DFT results

When vanadium (V, which isn't a vacancy) on Al's site in MgAl2O4 spinel (space group Fd-3m) is calculated with DD-RSH-CAM, the shortest V–O separation, defect charge +2 is 1.85 Å, the displacement of V from the lattice site in charge state +2 is 0.00 Å, the shortest V–O separation, defect charge +1 is 1.89 Å, the displacement of V from the lattice site in charge state +1 is 0.00 Å, the shortest V–O separation, defect charge 0 is 1.99 Å and the displacement of V from the lattice site in charge state 0 is 0.00 Å. When a substitutional vanadium impurity at the Ta site in ferroelectric LiTaO₃ (space group R3c, #161) is calculated with hybrid DFT (HSE06) (remark: this charge state isn't settled), the shortest V–O separation, defect charge -4 is 2.07 Å and the displacement of V from the lattice site in charge state -4 is 0.09 Å.